With rev-vdW-DF2, we obtain for MoO<sub>2</sub>I<sub>2</sub>(ads) → MoO<sub>2</sub>I(ads) + I(ads) on Mo(110) at a H precoverage of 10.7 nm⁻² (A = 1.12 nm²) a d(Mo–I) at the transition state for the bond being cleaved of 3.67 Å, a TS imaginary mode frequency with a frozen slab (absolute value) of 36 cm-1, a net QTAIM charge on the adsorbate in the transition state of -1.79 e and a zero-point vibrational energy correction to the forward reaction barrier of -0.01 eV.